| compound | symmetry | method | result |
|---|---|---|---|
| Al₄Bi₂O₉ | #55 | HSE06 hybrid DFT | calculated smallest direct gap 4.10 eV |
| CuGeAsSe | #29 | HSE06 hybrid DFT | calculated smallest direct gap 0.70 eV; calculated band gap including spin-orbit coupling 0.64 eV |